Compound & Space group & Method & Reflectivity (450 nm) [%] & Reflectivity (550 nm) [%] & Reflectivity (633 nm) [%] & Reflectivity (650 nm) [%] \\
\hline
Hf2Pd3Au4 & C2/m & DFT-r2SCAN & 50 & 49 & 49 & 48 \\